Formula	Symmetry	System	Theory	Remark	Electron affinity (EA) [eV]	experimental value
Sn₂PtS₆	No. 12	two-dimensional crystal, 1L	rev-vdW-DF2	-	4.99	-
CdHg₄Se₃Te₂(100) surface	No. 44	4.5 Å thick film	HSEsol	-	3.94	-
PdTeO3	P21/m	sheet, 2 layers	HSE	-	3.05	-
NaCdAs(110) surface	No. 216	4.6 Å thick film	HSE	-	2.56	-
ordered Sn₀.₂₅Si₀.₂₅Ge₀.₅(010) surface	No. 26	7.1-Å-thick slab passivated with hydrogen	GGA-PBEsol	-	3.78	-
BaZn₂Sb₂(112̄0) surface	No. 164	4.5 Å thick film	GGA-PBEsol	-	2.87	-
WMo₄S₅Se₅	No. 8	two-dimensional crystal, 1L	HSE06+D3(BJ)	doubtful	3.98	-
LaCoPoO₆(112̄0) surface	No. 149	5.2 Å thick film	vdW-DF2	-	5.68	-
ordered Sb₂S₀.₅Te₂.₅	-	two-dimensional crystal	HSE	-	4.24	-
CsLiZrF₆(112̄0) surface	No. 149	5.5 Å thick film	DFT-LDA	-	2.11	-
ZrSSe	No. 10	two-dimensional crystal, 3 ML	r²SCAN+D3(BJ)	-	5.38	-
Y2V2O7	C2/m	(110) surface, 10.7 Å film	GGA-PBEsol	-	2.89	-
Cu₂SiS₃(010) surface	No. 43	11.0 Å thick film	SG4	doubtful: the result may owe much to the strain of another method's geometry	4.03	-
cadmium monoxide (CdO)	No. 194	(112̄0) face, 9.6 Å thick film	r²SCAN+D4+SOC	-	4.83	-
beta-barium fluorozirconate(110) surface	-	12.6 Å thick film	HSE03	-	1.44	-
CaSbO₄(100) surface	No. 2	15.4 Å thick film	DFT-LDA	-	4.67	-
cadmium(II) telluride (CdTe)	No. 136	(101) face, 11.9 Å thick film	BLYP	-	3.75	CdTe (F-43m): electron affinity = 4.28 eV (p-type)
MoSSe	No. 160	two-dimensional crystal, 4 ML	optB88-vdW	doubtful	3.99	-
Rb₃RhH₆(110) surface	No. 225	9.1 Å thick film	HISS	-	1.58	-
ordered SnS₀.₅Se₀.₅	No. 26	two-dimensional crystal, 3 ML	r²SCAN+rVV10	doubtful	3.66	-
MnCoO₄	No. 12	two-dimensional crystal, 3 ML	HISS	doubtful: this k-mesh is coarse for a metal	6.84	-
K₂HgTe₂(010) surface	No. 12	3.5 Å thick film	SG4	-	2.49	-
ZnInAsTe	R3m	(11-20) surface, 6.4 Å film	DFT-LDA	-	4.43	-
lead disulfide (PbS₂)	No. 205	(001) face, 10.3 Å thick film	mBEEF	-	3.21	-
Ca₂PbI₆	No. 162	two-dimensional crystal, 1L	r²SCAN	-	2.82	-
Ca₃VN₃(001) surface	No. 63	12.5 Å thick film	r²SCAN	-	2.56	-
AsSeCl	-	two-dimensional crystal	HSEsol	-	4.49	-
Ag₂HgGeS₂Te₂(110) surface	No. 42	15.0 Å thick film	HSE	-	4.17	-
CaMgF₄(001) surface	No. 15	7.8 Å thick film	GAM	-	1.39	-
Cs2MoO2S2	C2/c	(001) surface, 4.4 Å film	DFT-LDA	-	2.84	-
Sr₂AsCl(112̄0) surface	No. 166	4.5 Å thick film	r²SCAN	-	2.11	-
LaCuO₃(010) surface	No. 40	12.7 Å thick film	r²SCAN	-	4.00	-